Computed values

Calculations on NaLiRaSnS₄ (space group No. 82) with DFT (r2SCAN) yield a median photon energy hν for optical transitions of 6.614 eV. Calculations on NaBaP (space group F-43m) with DFT-PBEsol yield a median photon energy hν for optical transitions of 3.551 eV, a Poisson's ratio (Voigt–Reuss–Hill average) of 0.322, a longitudinal sound speed in the polycrystalline material of 3.773 km s⁻¹, a polycrystalline transverse sound velocity of 1.934 km s⁻¹ and a Debye temperature from elastic constants of 203.4 K. Calculations on Ca₃Mg₂Cu₂As₄ (space group No. 164) with DFT (LDA) yield a median photon energy hν for optical transitions of 2.910 eV. With DFT-PBEsol, we obtain for InAl₄As₄Sb (space group No. 119) a median photon energy hν for optical transitions of 3.866 eV. With TM, we obtain for Ca3In2O6 (space group I4/mmm) (on the lattice of Sr3In2O6) a median photon energy hν for optical transitions of 6.338 eV. Calculations on Ta₂O₅ (space group No. 12) (under 12 GPa) with DFT (r2SCAN) yield a median photon energy hν for optical transitions of 7.624 eV. With SCAN, we obtain for SO₃ (space group No. 14) (biaxially strained by +3% in the (001) plane) a median photon energy hν for optical transitions of 11.41 eV. With DFT-PBEsol, we obtain for Mg₂Zn₂S₂TeSe (space group No. 6) (using the Mg₂Cd₂S₂TeSe cell parameters) a median photon energy hν for optical transitions of 5.046 eV.